Simulation summary

The etch step *GaCl2 + *N + HF(g) + HF(g) → *GaCl2-F + *N-H + HF(g), where F is shared with Ga and Ga (HF splitting its H-F bond over GaCl2 and N, with a second HF as the proton's relay) on GaN(0001) with 3 Cl per 4 outermost Ga atoms (1.05 nm² surface cell) was studied in r²SCAN+rVV10 (remark: other bonds change too; the polar slab has an unscreened field; the product isn't quite the equation's), where its zero-point vibrational energy correction to the overall reaction energy, separated reactants to separated products equals 0.13 eV. Within r²SCAN+rVV10, the reaction In-O + HF → In-F + H-O of one molecule with one In-O bond in amorphous phase of InGaZnO4 (for one 2.2 Å bond chosen for a low-energy transition state, attacked In bonded to 5 O, leaving O bonded to 2 Zn and 2 In at 103°, 104° and 105° to that bond) (remark: a learned potential made the glass; other bonds change too; the molecule falls apart with no barrier; includes a lasting rearrangement of the glass) is found to have a ΔZPE of reaction (vs. free molecule + bare glass) of 0.11 eV.